optB88-vdW//rev-vdW-DF2 gives the reaction Cu(cod)* → Cu(cyclo[CCH2CH2CHCHCH2CH2CH])* + H* on Al-terminated θ-CuAl2(001) (cod: 1,5-cyclooctadiene) (remark: the same calculation in rev-vdW-DF2 missed its lab check) an intrinsic activation energy of the surface step, from the adsorbed reactant of 1.07 eV.

r²SCAN+rVV10 predicts that a ferroelectric Pca2_1 Hf₀.₅Zr₀.₅O₂(111) film sandwiched between Ru(0001) electrodes under short-circuit conditions (6 cation planes thick, ordered alloy, hcp Ru strained to fit the film, abrupt single-domain model, polarization counted from cubic fluorite, with 1/2 O removed for each outermost cation at its top interface, polarized toward the top interface, planes counted from the interface that the polarization points away from) (remark: not checked against measurements) has a layer-averaged cation Bader charge (cation layer 1) of 2.56 e, a layer-averaged cation Bader charge (cation layer 2) of 2.67 e, a layer-averaged cation Bader charge (cation layer 3) of 2.67 e, a layer-averaged cation Bader charge (cation layer 4) of 2.67 e, a layer-averaged cation Bader charge (cation layer 5) of 2.67 e and a layer-averaged cation Bader charge (cation layer 6) of 2.30 e.

ωB97M-V//ωB97X-D3(BJ) gives gaseous Nb(NtBu)(NEt2) (name: (tert-butylimido)(diethylamido)niobium) (remark: a ground state's spin is unsure; spin-contaminated) an anion energy change on optimisation from the neutral molecule's geometry of -0.11 eV.

r²SCAN+rVV10//rev-vdW-DF2 predicts that SiHF₃* → SiF₃* + H* on the Si-terminated Mo₅Si₃(110) surface (remark: not checked against measurements) has a reaction energy E_rxn, non-interacting separate adsorbates of -1.19 eV.

ωB97X-D3(BJ) gives gaseous CuCp(OH2) (name: aqua(cyclopentadienyl)copper) a ZPVE of 2.921 eV.

DFT-HSE06 predicts that a Si dangling bond (backed by two N and one O) with Sb in place of the Si near the interface of Si4O5N2 on Si(001) (1.9 Å into the amorphous Si4O5N2 from interface 1) (remark: one site in one model) has a M_tot (spin) for charge state 0 of 0.00 μ_B, a distance from the Sb atom to its nearest bonded neighbor, O, in the 0 charge state of 1.937 Å and an IAO-based partial atomic charge on Sb at total charge 0 of 1.38 e.

r²SCAN ΔSCF on r²SCAN+rVV10 geometries predicts that an N atom (in C2H6N; bonded to 2 C, and to 2 Ga of the surface) of the adsorbed product of the step Hf(NMe2)4 → Hf(NMe2)3* + NMe2* on bare GaN(10-10) (coverage 1.01 per nm²) (remark: its lab check passed, but had no case like this; the product may have lower forms) has a N 1s core ionization energy (relative to the vacuum level of the surface with no adsorbate, calibrated using one experimental peak) of 403.33 eV, a ΔBE(N 1s) vs. the substrate peak of 1.54 eV, an initial-state term of ΔEB(N 1s) relative to the substrate line of 1.10 eV and a ΔBE_final(N 1s) vs. substrate peak of 0.44 eV.

harmonic transition-state theory on rev-vdW-DF2 predicts that AlI₃(a) → AlI₂(a) + I(a) on IrAl(110)-Al/Ir (remark: this method missed its lab check on barriers; it probably has a faster way to split) has a log10(k1/s⁻¹), forward step, T = 200 °C of 12.1, a log10(k1/s⁻¹), forward step, T = 300 °C of 12.1, a log10(k1/s⁻¹), forward step, T = 400 °C of 12.1, a log10 of the site-normalized backward rate constant in s⁻¹ at unit coverages, 300 °C of 11.7 and a log10 of the reaction probability per incident gas molecule at 300 °C of 0.0.

transition-state theory on HSE06-D3(BJ)//r²SCAN+rVV10 gives the reaction [C5H7O2]* + Ru(EtCp)2 → EtCp* + [C5H7O2]Ru(EtCp)* (Ru(EtCp)2 = bis(ethylcyclopentadienyl)ruthenium) at a full inhibitor layer of acetylacetone (enol) (bound by Hacac + OH* → C5H7O2* + H2O; 3.6 per nm²) on amorphous Al2O3 with 7.2 OH per nm² (1.11 nm² cell, gas at 10 Pa) (remark: not checked against measurements; a surface atom is drawn up, over an unknown barrier; from a constrained structure, not a true saddle; one patch of a glass that a learned potential made; the slab has a lower form; with estimated vibrations) a lg of the reactive collision probability at the surface at 250 °C of -42.4.

r²SCAN-D4/SMD//B3LYP-D4 gives Si–N bond cleavage in SiH₃-NHSiH₃ (a cluster model of H-rich nitride or polysilazane) by HF₂⁻ in aqueous solution (3 further explicit waters, etchant at 1 mol/L, associative path) (remark: this method missed its lab check; no saddle was found, so a constrained structure stands in for it) a Gibbs free energy of TS2 (Si–N bond cleavage) relative to the separated reactants at 25 °C of 5.1 kJ mol⁻¹.

a collision-limit estimate on r²SCAN-D4//PBE0-D3(BJ) predicts that the gas-phase reaction ZnMe(NHMe) → ZnMe + NHMe (remark: not checked against measurements) has an upper limit of log10 k∞ (k∞ in s⁻¹) at 200 °C of -15.1, an upper limit of log10 k∞ (k∞ in s⁻¹) at 300 °C of -9.4 and an upper limit of log10 k∞ (k∞ in s⁻¹) at 400 °C of -5.3.

optB88-vdW//r²SCAN+rVV10 predicts that the reaction EtI → I* + C2H5* (EtI = iodoethane) on bare Mo(110) (1.12 nm² cell) (remark: r2SCAN+rVV10 missed its lab check on barriers; a lower path may exist) has an energy barrier with respect to the adsorbed state of 0.09 eV and an apparent activation energy relative to the separated reactants of -1.31 eV.

r²SCAN+rVV10 predicts that the reaction SiHCl3(g) → SiHCl2* + Cl* (dissociative adsorption) at the two atoms of one dimer (bare Si and bare Si) on Si₀.₅Ge₀.₅(001) 2×1 surface with spectator H adatoms away from the reaction site (2.46 nm² cell) (remark: one random arrangement of the alloy) has a ΔZPE‡ (transition state minus adsorbed state) of -0.01 eV, a ΔE_ZPE of the TS with respect to the separated reactants of 0.00 eV, a ΔE_ZPE of adsorption, prior to reaction of 0.01 eV and a ΔE_ZPE of the product state, referenced to the separated reactants of 0.02 eV.

r²SCAN + T-matrix and Boltzmann transport gives the point defect S_P in InP (indium phosphide) (charge +1, no free-carrier scattering, 1e20 defects/cm³) (remark: this method missed its lab check on dopants that give free carriers; the defect's scattering is probably a little low) a lattice contribution to thermal conductivity at room temperature including boundary scattering with Lb = 20 nm of 4.65 W m-1 K-1, a lattice contribution to thermal conductivity at room temperature including boundary scattering with Lb = 100 nm of 12.1 W m-1 K-1 and a lattice contribution to thermal conductivity at room temperature including boundary scattering with Lb = 1000 nm of 27.8 W m-1 K-1.

rev-vdW-DF2 predicts that the reaction O2* → 2 O* on Rh(111) precovered with 1.3 (Cp) per nm² (1.57 nm² cell) (remark: this method missed its lab check on clean surfaces' barriers) has an intrinsic activation energy of the surface step, from the adsorbed reactant of 0.06 eV and an activation barrier for the back reaction starting from separately adsorbed products of 2.66 eV.

r²SCAN+rVV10 gives a C atom (bonded to 3 H and Al; one of 2 alike) of intact adsorbed AlMe2(OiPr) on Si(100)-(2×1), with one OH and one H on each dimer, and every OH on the same side of the row (coverage 0.85 per nm²) a shortest C-H bond distance of 1.09 Å, a d_max(C–H) of 1.10 Å, a bonded C–Al distance of 1.96 Å and a vertical position with respect to the top non-H surface atom prior to adsorption of 0.7 Å.

ωB97X-D3(BJ) predicts that the gas-phase adduct of ScBr₃ with HCl preceding protonolysis to ScBr₂Cl and HBr (singlet) has a d(Sc–Br) for the bond broken by the reaction of 2.45 Å, a Mayer bond order (MBO) of the Sc–Br bond cleaved during the reaction of 1.01, a d(H–Cl) for the bond broken by the reaction of 1.30 Å, a Mayer bond order (MBO) of the H–Cl bond cleaved during the reaction of 0.91, a Sc–Cl separation for the bond created by the reaction of 2.63 Å and a MBO of the Sc–Cl bond that forms in the reaction of 0.40.

r²SCAN+rVV10 gives a C atom (in CH2O2; bonded to H and 2 O, and to C of the surface) of reacted HCOOH (turned into C2H5O2 (with CH3 from the slab, on Si)) on amorphous SiO₂ surface with Si-CH₃ species at an areal density of 4.1 nm⁻² (coverage 0.69 per nm²) (remark: one small patch, and a learned potential made the glass; other products may be lower) a bonded C–H distance of 1.10 Å, a shortest C-O bond distance of 1.41 Å, a d_max(C–O) of 1.42 Å, a C–C bond distance to the substrate surface of 1.51 Å and a vertical position with respect to the top non-H surface atom prior to adsorption of -0.3 Å.

HSE06 + Boltzmann transport with a constant mean free path predicts that La4Si4I3 in C2/m (r2SCAN structure, axes b < c < a) (remark: the same calculation in r2SCAN missed its lab check; without dispersion, so weakly bound layers or chains may lie too far apart; may not be converged; so anisotropic that a polycrystal's value can lie far from the mean; numerically unsure, as it hardly conducts in one direction) has a directionally averaged low-field Hall coefficient R0 at T = 295 K of -1.58 ×10⁻¹⁰ m³/C.

r²SCAN+rVV10 predicts that the reaction [C5H7O2]* + HfCp2Me2 → Me* + [C5H7O2]Hf(C5H5)2Me* (HfCp2Me2 = bis(cyclopentadienyl)dimethylhafnium) at a full inhibitor layer of acetylacetone (enol) (bound by Hacac → C5H7O2* + ½ H2; 2.7 per nm²) on W (110), bare (1.48 nm² cell) (remark: not checked against measurements) has an E(adsorbed products) − E(separated reactants) of 0.12 eV.

one-shot HSE06 on r²SCAN+rVV10 orbitals and geometries predicts that a free-standing (1̄11) slab of monoclinic (P21/c) ZrO₂ with 5 cation layers (with 6 H2O taken up on each face per 44 Å² cell) (remark: not checked against measurements; some molecules are loosely bound and turn easily; sensitive to the arrangement of H) has an ionisation energy change ΔIE from the bare film (bulk band-edge reference, two-face average) of -0.86 eV.

r²SCAN+rVV10 gives Bi on S's site in free-standing monolayer 2H-MoS2 (remark: a lower bound, as the guest's own compounds aren't counted; not checked against measurements) an E_f(q = 0), Mo-rich, μ_Bi = μ(solid Bi) of 1.21 eV and an E_f(q = 0), S-rich, μ_Bi = μ(solid Bi) of 2.60 eV.

r²SCAN ΔSCF predicts that an O atom (neighbours Ga at 1.82 Å (which has 4 O), In at 2.14 Å (5 O), In at 2.20 Å (6 O)) in a-InGaZnO₄ (cooling rate 270 K/ps) (defect-free, quenched sample 4) (remark: not checked against measurements; a learned potential made the glass) has an O 1s chemical shift in binding energy, referenced to the average of all O sites in the defect-free film of -0.43 eV.

ωB97X-D3(BJ) predicts that the gas-phase reaction Si(CH3)2(N(CH3)2)2 + Si(NH2)4 → Si(CH3)2(NH2)(N(CH3)2) + Si(NH2)3(N(CH3)2) (second reactant: a molecular model of an amino group; surface modeled: silicon nitride) has a length of the first reactant's silicon–nitrogen bond undergoing reaction of 1.73 Å, a Si–N Mayer bond order in the first reactant (reacting bond) of 1.09, a Hirshfeld charge of Si in the first reactant of 0.43 e, a bond distance d(Si–N) (reactant 2, reacting bond) of 1.72 Å, a Mayer bond order of the reacting Si-N bond in the second reactant of 1.18 and a Hirshfeld atomic charge q(Si) in the second reactant of 0.46 e.